According to PBEsol, a (10-10)-oriented film of KSnAs (thickness ~7 Å, Sb replacing the outermost As atoms) has an ionization potential (IP) of 3.36 eV. According to vdW-DF-cx, θ-Al2Cu in I4/mcm, #140 has a DOS near E_F (about ±0.2 eV) of 0.335 states/eV per atom. According to PBEsol, In4GaAlAs2P4 in Cm, #8 (remark: doubtful: it includes the strain energy of another functional's geometry) has an energy relative to the composition-weighted average of In4GaAlAs6 and In4GaAlP6 in their Cm forms of 5.959 meV per atom. At the PET-OMAD-S (machine-learned potential) level, Nb3As in Pm-3n shows a formation enthalpy of -0.38 eV atom⁻¹. At the PBE level, CoPdSi2 in P21 shows a min. internuclear distance of 2.364 Å. At the SCAN level, tetragonal tungsten disilicide shows a DOS near E_F (about ±0.2 eV) of 0.061 states/eV per atom. According to PBEsol, Si4C3Ge in Amm2, #38 has a DOS near E_F (about ±0.4 eV) of 0.113 states/eV per atom. At the PET-OMat-S (machine-learned potential) level, Ta2NbCr3N6 in P31m, #157 shows a Voigt–Reuss–Hill shear modulus of 40.66 GPa, an E_Hill of 114.1 GPa, a highest phonon frequency at q = 0 for the cell used in the calculation of 572.3 1/cm, an energy relative to the composition-weighted average of NbCrN2 and TaCrN2 in their P3m1 forms of -5.220 meV per atom, a Poisson's ratio from the Hill-averaged bulk and shear moduli of 0.403 and a longitudinal sound speed in the polycrystalline material of 5.581 km/s. According to PBE, Cs3KCl4 in Pm-3m has a bulk modulus B_0 of 13 GPa. At the PW91 level, In2SbAs in P-4m2 shows a volume per atom of 32.6 Å³ per atom. At the LAK level, Ge substituting for Al in AlN in F-43m (1 in 27) (remark: doubtful) shows a total spin moment m_s of the cell of 0.407 Bohr magnetons and a maximum site-projected spin moment of 0.012 Bohr magnetons. According to r2SCAN, a Be(Al) center (next to 4 As) in Al3PAs2 in I-4m2, #119 (1-in-15 replacement) has a substitution energy of 1.65 eV. At the PBEsol level, a Mg(Si) center (site 2 of 4) in GeSi4 in C2/m, #12 (1-in-24 replacement) shows a unit-cell parameter a of 6.719 Å, a unit cell dimension b of 3.883 Å, a c of 16.22 Å, a mean distance between the dopant and its 4 nearest neighbours of 2.555 Å and a ΔV/V (per-atom volumes) of 1.521 %. At the HSEsol level, InGaAlAs3 in Pmm2, #25 shows a calculated width of the largest electronic gap close to E_F of 1.300 eV and a calculated energy gap between occupied and unoccupied states of 1.300 eV. At the MACE-MPA-0 (machine-learned potential) level, BAl2As2Sb in Imm2, #44 shows a formation enthalpy of -0.11 eV atom⁻¹. According to PBE, Zn5Se2Te3 (11-20) in R3m, #160 (thickness t = 6.3 Å) has a CBM depth below vacuum of 3.63 eV.